DFT results

crystal; symmetry; functional; result
CsLiHfSe3; No. 11; r2SCAN+rVV10; "average volume of cesium atoms by Bader partitioning 37.2 Å^3; average volume of lithium atoms by Bader partitioning 3.5 Å^3; average volume of hafnium atoms by Bader partitioning 13.4 Å^3; average volume of selenium atoms by Bader partitioning 36.9 Å^3"
Bi3TiTaO9; No. 4; DFT (r2SCAN); "average volume of bismuth atoms by Bader partitioning 17.8 Å^3; average volume of titanium atoms by Bader partitioning 7.1 Å^3; average volume of tantalum atoms by Bader partitioning 9.2 Å^3; average volume of oxygen atoms by Bader partitioning 12.9 Å^3"
Ba3V2O3S4; No. 173; DFT (r2SCAN); "average volume of barium atoms by Bader partitioning 26.2 Å^3; average volume of vanadium atoms by Bader partitioning 8.9 Å^3; average volume of oxygen atoms by Bader partitioning 16.8 Å^3; average volume of sulfur atoms by Bader partitioning 30.4 Å^3"
Rh2Pt6Zn; No. 136; DFT (r2SCAN); "average volume of rhodium atoms by Bader partitioning 13.7 Å^3; average volume of platinum atoms by Bader partitioning 15.9 Å^3; average volume of zinc atoms by Bader partitioning 9.6 Å^3"
SrZnAsCl; No. 166; r2SCAN+rVV10; "average volume of strontium atoms by Bader partitioning 18.7 Å^3; average volume of zinc atoms by Bader partitioning 15.8 Å^3; average volume of arsenic atoms by Bader partitioning 31.1 Å^3; average volume of chlorine atoms by Bader partitioning 34.2 Å^3"
Ag2Zn3Al7; No. 10; DFT (r2SCAN); "average volume of silver atoms by Bader partitioning 22.8 Å^3; average volume of zinc atoms by Bader partitioning 16.3 Å^3; average volume of aluminum atoms by Bader partitioning 15.1 Å^3"
C10H8O4; No. 15; r2SCAN+rVV10; "average volume of carbon atoms by Bader partitioning 8.2 Å^3; average volume of hydrogen atoms by Bader partitioning 4.8 Å^3; average volume of oxygen atoms by Bader partitioning 16.6 Å^3"
Ca2LaPd; No. 63; DFT (r2SCAN); "average volume of calcium atoms by Bader partitioning 19.2 Å^3; average volume of lanthanum atoms by Bader partitioning 46.4 Å^3; average volume of palladium atoms by Bader partitioning 44.2 Å^3"
Ti2Ni2AlSb; No. 122; DFT (r2SCAN); "average volume of titanium atoms by Bader partitioning 11.0 Å^3; average volume of nickel atoms by Bader partitioning 20.8 Å^3; average volume of aluminum atoms by Bader partitioning 9.4 Å^3; average volume of antimony atoms by Bader partitioning 24.4 Å^3"
Ba2Mg3In5; P-4m2; DFT (r2SCAN); "average volume of barium atoms by Bader partitioning 30.9 Å^3; average volume of magnesium atoms by Bader partitioning 18.5 Å^3; average volume of indium atoms by Bader partitioning 36.8 Å^3"
SiPN3; No. 9; DFT (r2SCAN); "average volume of silicon atoms by Bader partitioning 3.1 Å^3; average volume of phosphorus atoms by Bader partitioning 3.5 Å^3; average volume of nitrogen atoms by Bader partitioning 16.5 Å^3"
YRu4As12; No. 204; DFT (r2SCAN); "average volume of yttrium atoms by Bader partitioning 16.3 Å^3; average volume of ruthenium atoms by Bader partitioning 16.5 Å^3; average volume of arsenic atoms by Bader partitioning 18.9 Å^3"
CaSbAsO6; No. 163; DFT (r2SCAN); "average volume of calcium atoms by Bader partitioning 12.3 Å^3; average volume of antimony atoms by Bader partitioning 9.1 Å^3; average volume of arsenic atoms by Bader partitioning 5.9 Å^3; average volume of oxygen atoms by Bader partitioning 14.1 Å^3"
V2RhC; No. 160; DFT (r2SCAN); "average volume of vanadium atoms by Bader partitioning 8.8 Å^3; average volume of rhodium atoms by Bader partitioning 17.8 Å^3; average volume of carbon atoms by Bader partitioning 10.0 Å^3"
YAu2Ga; No. 194; DFT (r2SCAN); "average volume of yttrium atoms by Bader partitioning 14.9 Å^3; average volume of gold atoms by Bader partitioning 24.3 Å^3; average volume of gallium atoms by Bader partitioning 17.1 Å^3"
C8H12N12; No. 14; r2SCAN+rVV10; "average volume of carbon atoms by Bader partitioning 8.5 Å^3; average volume of hydrogen atoms by Bader partitioning 6.3 Å^3; average volume of nitrogen atoms by Bader partitioning 13.1 Å^3"
Rb2PuBr2Cl4; No. 12; r2SCAN+U; "average volume of rubidium atoms by Bader partitioning 30.2 Å^3; average volume of plutonium atoms by Bader partitioning 18.2 Å^3; average volume of bromine atoms by Bader partitioning 41.4 Å^3; average volume of chlorine atoms by Bader partitioning 35.3 Å^3"
Cs3Cr2H9; P63/mmc; DFT (r2SCAN); "average volume of cesium atoms by Bader partitioning 39.8 Å^3; average volume of chromium atoms by Bader partitioning 11.4 Å^3; average volume of hydrogen atoms by Bader partitioning 12.6 Å^3"
Ba2Sr5Bi3P2; I4/mmm; r2SCAN+rVV10; "average volume of barium atoms by Bader partitioning 35.6 Å^3; average volume of strontium atoms by Bader partitioning 22.2 Å^3; average volume of bismuth atoms by Bader partitioning 72.9 Å^3; average volume of phosphorus atoms by Bader partitioning 37.1 Å^3"
TlCuHgS2; No. 13; r2SCAN+rVV10; "average volume of thallium atoms by Bader partitioning 29.6 Å^3; average volume of copper atoms by Bader partitioning 16.4 Å^3; average volume of mercury atoms by Bader partitioning 22.8 Å^3; average volume of sulfur atoms by Bader partitioning 25.8 Å^3"
LaPt4Si12; No. 204; DFT (r2SCAN); "average volume of lanthanum atoms by Bader partitioning 20.9 Å^3; average volume of platinum atoms by Bader partitioning 23.6 Å^3; average volume of silicon atoms by Bader partitioning 14.9 Å^3"
K3ScMo3O12; Pca21; DFT (r2SCAN); "average volume of potassium atoms by Bader partitioning 20.5 Å^3; average volume of scandium atoms by Bader partitioning 8.4 Å^3; average volume of molybdenum atoms by Bader partitioning 11.3 Å^3; average volume of oxygen atoms by Bader partitioning 18.7 Å^3"
Ba2CaPd3O6; Fmmm; DFT (r2SCAN); "average volume of barium atoms by Bader partitioning 24.2 Å^3; average volume of calcium atoms by Bader partitioning 11.2 Å^3; average volume of palladium atoms by Bader partitioning 16.1 Å^3; average volume of oxygen atoms by Bader partitioning 13.5 Å^3"
Ag2Al2GeS6; No. 12; DFT (r2SCAN); "average volume of silver atoms by Bader partitioning 24.6 Å^3; average volume of aluminum atoms by Bader partitioning 4.6 Å^3; average volume of germanium atoms by Bader partitioning 10.4 Å^3; average volume of sulfur atoms by Bader partitioning 25.7 Å^3"
kyawthuite (BiSbO4); -; DFT (r2SCAN); "average volume of bismuth atoms by Bader partitioning 18.3 Å^3; average volume of antimony atoms by Bader partitioning 8.9 Å^3; average volume of oxygen atoms by Bader partitioning 12.9 Å^3"
K2LiLuSb2; Ibam; r2SCAN+rVV10; "average volume of potassium atoms by Bader partitioning 25.0 Å^3; average volume of lithium atoms by Bader partitioning 4.4 Å^3; average volume of lutetium atoms by Bader partitioning 18.8 Å^3; average volume of antimony atoms by Bader partitioning 63.4 Å^3"
Gd2H2ICl3; No. 156; r2SCAN+rVV10; "average volume of gadolinium atoms by Bader partitioning 15.7 Å^3; average volume of hydrogen atoms by Bader partitioning 7.4 Å^3; average volume of iodine atoms by Bader partitioning 39.1 Å^3; average volume of chlorine atoms by Bader partitioning 29.4 Å^3"
NdOs2B2; No. 70; DFT (r2SCAN); "average volume of neodymium atoms by Bader partitioning 18.6 Å^3; average volume of osmium atoms by Bader partitioning 19.3 Å^3; average volume of boron atoms by Bader partitioning 9.2 Å^3"
ZrGeTe3; No. 62; r2SCAN+rVV10; "average volume of zirconium atoms by Bader partitioning 15.0 Å^3; average volume of germanium atoms by Bader partitioning 24.9 Å^3; average volume of tellurium atoms by Bader partitioning 39.7 Å^3"
C18H26MgN8O10S2; No. 2; r2SCAN+rVV10; "average volume of magnesium atoms by Bader partitioning 4.6 Å^3; average volume of carbon atoms by Bader partitioning 9.7 Å^3; average volume of oxygen atoms by Bader partitioning 18.2 Å^3; average volume of nitrogen atoms by Bader partitioning 12.7 Å^3; average volume of hydrogen atoms by Bader partitioning 4.3 Å^3; average volume of sulfur atoms by Bader partitioning 23.9 Å^3"
In2Se3; No. 9; r2SCAN+rVV10; "average volume of indium atoms by Bader partitioning 21.0 Å^3; average volume of selenium atoms by Bader partitioning 34.5 Å^3"
AuBrF2; Pnna; r2SCAN+rVV10; "average volume of gold atoms by Bader partitioning 18.5 Å^3; average volume of bromine atoms by Bader partitioning 26.1 Å^3; average volume of fluorine atoms by Bader partitioning 14.9 Å^3"